DFT results

According to r²SCAN, monoclinic Ti₆C₅Se in No. 12 has a formation enthalpy of -0.95 eV per atom. At the HSE level, Ag2ZnAlTe4 in Ama2 (remark: doubtful: it includes the strain energy of another functional's geometry) shows a formation enthalpy of -0.35 eV per atom. According to rVV10, monoclinic Ge₂H₆Zn in No. 14 has a formation enthalpy of 0.16 eV per atom. At the N12 level, monoclinic Pb₃GeSe₄ in No. 12 (remark: doubtful: it includes the strain energy of another functional's geometry) shows a formation enthalpy of -0.25 eV per atom. At the r²SCAN level, monoclinic Ga₂AlCu₃Te₆ in No. 8 (Cm ordered phase, 40% dissimilar pairs) shows a formation enthalpy of -0.31 eV per atom. According to r²SCAN, orthorhombic In₂Fe₃Si₄ in No. 63 has a formation enthalpy of 0.07 eV per atom. At the TM level, trigonal TiZrSe₂Te₂ in No. 156 (remark: doubtful: it includes the strain energy of another functional's geometry) shows a formation enthalpy of -1.06 eV per atom. According to mBEEF, trigonal Co₄Cu₂AgIr in No. 156 (remark: doubtful: it includes the strain energy of another functional's geometry) has a formation enthalpy of 0.24 eV per atom.